{"compound": "Ca2 O5 Te1", "space_group": "C2/c, no. 15", "method": "r2SCAN", "average partial charge on calcium by Bader partitioning [e]": 1.62, "average partial charge on tellurium by Bader partitioning [e]": 3.44, "average partial charge on oxygen by Bader partitioning [e]": -1.33}
{"compound": "Zr5Te8", "space_group": "C2/m", "method": "r2SCAN+rVV10", "average partial charge on zirconium by Bader partitioning [e]": 1.61, "average partial charge on tellurium by Bader partitioning [e]": -1.01}
{"compound": "Ac2 Cl2 O7 Ta2", "space_group": "C2/m, no. 12", "method": "r2SCAN", "average partial charge on actinium by Bader partitioning [e]": 2.31, "average partial charge on tantalum by Bader partitioning [e]": 3.01, "average partial charge on oxygen by Bader partitioning [e]": -1.30, "average partial charge on chlorine by Bader partitioning [e]": -0.77}
{"compound": "Sr2MnTiO5", "space_group": "Ima2", "method": "r2SCAN+U", "average partial charge on strontium by Bader partitioning [e]": 1.59, "average partial charge on manganese by Bader partitioning [e]": 1.40, "average partial charge on titanium by Bader partitioning [e]": 2.35, "average partial charge on oxygen by Bader partitioning [e]": -1.39}
{"compound": "ordered YPt2Ge0.5Si1.5", "space_group": "P-4m2, no. 115", "method": "r2SCAN", "average partial charge on yttrium by Bader partitioning [e]": 1.82, "average partial charge on platinum by Bader partitioning [e]": -1.67, "average partial charge on germanium by Bader partitioning [e]": 0.37, "average partial charge on silicon by Bader partitioning [e]": 0.89}
{"compound": "Au2 Br8 Ca1", "space_group": "I422, no. 97", "method": "r2SCAN+rVV10", "average partial charge on calcium by Bader partitioning [e]": 1.59, "average partial charge on gold by Bader partitioning [e]": 0.56, "average partial charge on bromine by Bader partitioning [e]": -0.34}
{"compound": "Cu1 Mg2 Pt1 Sc2 Zn2", "space_group": "P-4m2, no. 115", "method": "r2SCAN", "average partial charge on scandium by Bader partitioning [e]": 1.51, "average partial charge on magnesium by Bader partitioning [e]": 1.56, "average partial charge on platinum by Bader partitioning [e]": -2.39, "average partial charge on copper by Bader partitioning [e]": -1.56, "average partial charge on zinc by Bader partitioning [e]": -1.10}
{"compound": "Sc8MgIr2", "space_group": "C2/m", "method": "r2SCAN", "average partial charge on scandium by Bader partitioning [e]": 1.16, "average partial charge on magnesium by Bader partitioning [e]": -1.97, "average partial charge on iridium by Bader partitioning [e]": -3.64}
{"compound": "Heusler Ni2MnIn", "method": "r2SCAN", "average partial charge on nickel by Bader partitioning [e]": -0.46, "average partial charge on manganese by Bader partitioning [e]": 0.62, "average partial charge on indium by Bader partitioning [e]": 0.30}
{"compound": "orthorhombic Cu8SiS6", "method": "r2SCAN", "average partial charge on copper by Bader partitioning [e]": 0.46, "average partial charge on silicon by Bader partitioning [e]": 2.71, "average partial charge on sulfur by Bader partitioning [e]": -1.07}
{"compound": "LaPd9Sn2", "space_group": "P4/mmm", "method": "r2SCAN", "average partial charge on lanthanum by Bader partitioning [e]": 1.46, "average partial charge on palladium by Bader partitioning [e]": -0.35, "average partial charge on tin by Bader partitioning [e]": 0.86}
{"compound": "Ga1 Zn1", "space_group": "Cmcm, no. 63", "method": "r2SCAN", "average partial charge on zinc by Bader partitioning [e]": 0.02, "average partial charge on gallium by Bader partitioning [e]": -0.02}
{"compound": "Ag1 F6 Na2 Y1", "space_group": "P21/c, no. 14", "method": "r2SCAN", "average partial charge on sodium by Bader partitioning [e]": 0.91, "average partial charge on silver by Bader partitioning [e]": 0.78, "average partial charge on yttrium by Bader partitioning [e]": 2.37, "average partial charge on fluorine by Bader partitioning [e]": -0.83}
{"compound": "double perovskite Cs2BiCuCl6", "method": "r2SCAN+rVV10", "average partial charge on cesium by Bader partitioning [e]": 0.88, "average partial charge on bismuth by Bader partitioning [e]": 1.65, "average partial charge on copper by Bader partitioning [e]": 0.77, "average partial charge on chlorine by Bader partitioning [e]": -0.70}
{"compound": "FeCu3Al4", "space_group": "P4/mmm", "method": "r2SCAN", "average partial charge on iron by Bader partitioning [e]": -2.33, "average partial charge on copper by Bader partitioning [e]": -1.37, "average partial charge on aluminum by Bader partitioning [e]": 1.61}
{"compound": "O6 Pu1 Ru1 Sr2", "space_group": "P21/c, no. 14", "method": "r2SCAN+U", "average partial charge on strontium by Bader partitioning [e]": 1.62, "average partial charge on plutonium by Bader partitioning [e]": 2.34, "average partial charge on ruthenium by Bader partitioning [e]": 1.86, "average partial charge on oxygen by Bader partitioning [e]": -1.24}
{"compound": "BiCu3O4", "space_group": "Pm-3n", "method": "r2SCAN+U", "average partial charge on bismuth by Bader partitioning [e]": 1.95, "average partial charge on copper by Bader partitioning [e]": 0.91, "average partial charge on oxygen by Bader partitioning [e]": -1.17}
{"compound": "LiBi4Nb3O14", "space_group": "C2/c", "method": "r2SCAN", "average partial charge on lithium by Bader partitioning [e]": 0.91, "average partial charge on bismuth by Bader partitioning [e]": 2.00, "average partial charge on niobium by Bader partitioning [e]": 2.87, "average partial charge on oxygen by Bader partitioning [e]": -1.25}
{"compound": "Al1 Cr1 Hf1", "space_group": "Imma, no. 74", "method": "r2SCAN", "average partial charge on hafnium by Bader partitioning [e]": 1.01, "average partial charge on chromium by Bader partitioning [e]": -0.65, "average partial charge on aluminum by Bader partitioning [e]": -0.36}
{"compound": "LaZnGa", "space_group": "P63/mmc", "method": "r2SCAN", "average partial charge on lanthanum by Bader partitioning [e]": 1.44, "average partial charge on zinc by Bader partitioning [e]": -0.45, "average partial charge on gallium by Bader partitioning [e]": -0.99}
{"compound": "Ir3 Zn22", "space_group": "C2/m, no. 12", "method": "r2SCAN", "average partial charge on iridium by Bader partitioning [e]": -1.27, "average partial charge on zinc by Bader partitioning [e]": 0.17}
{"compound": "Am2 O5 Ra1 Zn1", "space_group": "I4/mcm, no. 140", "method": "r2SCAN", "average partial charge on radium by Bader partitioning [e]": 1.58, "average partial charge on zinc by Bader partitioning [e]": 1.20, "average partial charge on americium by Bader partitioning [e]": 2.00, "average partial charge on oxygen by Bader partitioning [e]": -1.36}
{"compound": "Al5 Ca1 Pd2", "space_group": "Immm, no. 71", "method": "r2SCAN", "average partial charge on calcium by Bader partitioning [e]": 1.41, "average partial charge on palladium by Bader partitioning [e]": -3.54, "average partial charge on aluminum by Bader partitioning [e]": 1.13}
{"compound": "B12 Cl1 H12 Tl3", "space_group": "R-3m, no. 166", "method": "r2SCAN", "average partial charge on thallium by Bader partitioning [e]": 0.81, "average partial charge on boron by Bader partitioning [e]": 0.50, "average partial charge on hydrogen by Bader partitioning [e]": -0.64, "average partial charge on chlorine by Bader partitioning [e]": -0.76}
{"compound": "LiTlCdO3", "space_group": "P21/m", "method": "r2SCAN", "average partial charge on lithium by Bader partitioning [e]": 0.91, "average partial charge on thallium by Bader partitioning [e]": 1.51, "average partial charge on cadmium by Bader partitioning [e]": 1.24, "average partial charge on oxygen by Bader partitioning [e]": -1.22}
{"compound": "K3TlF6", "space_group": "P21/c", "method": "r2SCAN", "average partial charge on potassium by Bader partitioning [e]": 0.90, "average partial charge on thallium by Bader partitioning [e]": 1.91, "average partial charge on fluorine by Bader partitioning [e]": -0.77}
{"compound": "Br6 Li2 Pb1 Sr1", "space_group": "R3, no. 146", "method": "r2SCAN+rVV10", "average partial charge on lithium by Bader partitioning [e]": 0.91, "average partial charge on strontium by Bader partitioning [e]": 1.60, "average partial charge on lead by Bader partitioning [e]": 1.23, "average partial charge on bromine by Bader partitioning [e]": -0.78}
{"compound": "ordered Hf0.25Zr0.75Co2", "space_group": "R3m, no. 160", "method": "r2SCAN", "average partial charge on hafnium by Bader partitioning [e]": 1.40, "average partial charge on zirconium by Bader partitioning [e]": 1.41, "average partial charge on cobalt by Bader partitioning [e]": -0.71}
{"compound": "C7H8N2O", "space_group": "C2/c, no. 15", "method": "r2SCAN+rVV10", "average partial charge on carbon by Bader partitioning [e]": 0.41, "average partial charge on hydrogen by Bader partitioning [e]": 0.13, "average partial charge on oxygen by Bader partitioning [e]": -1.25, "average partial charge on nitrogen by Bader partitioning [e]": -1.35}
{"compound": "Al6 Mn6 Sc1", "space_group": "Imm2, no. 44", "method": "r2SCAN", "average partial charge on scandium by Bader partitioning [e]": 1.53, "average partial charge on manganese by Bader partitioning [e]": -0.68, "average partial charge on aluminum by Bader partitioning [e]": 0.42}
{"compound": "Br6 Cs1 Mg1 U1", "space_group": "P-31c, no. 163", "method": "r2SCAN+U", "average partial charge on cesium by Bader partitioning [e]": 0.89, "average partial charge on magnesium by Bader partitioning [e]": 1.72, "average partial charge on uranium by Bader partitioning [e]": 2.03, "average partial charge on bromine by Bader partitioning [e]": -0.77}
{"compound": "C4 K3 N4 O2 Tc1", "space_group": "P-1, no. 2", "method": "r2SCAN", "average partial charge on potassium by Bader partitioning [e]": 0.89, "average partial charge on technetium by Bader partitioning [e]": 2.05, "average partial charge on carbon by Bader partitioning [e]": 0.76, "average partial charge on oxygen by Bader partitioning [e]": -0.93, "average partial charge on nitrogen by Bader partitioning [e]": -1.48}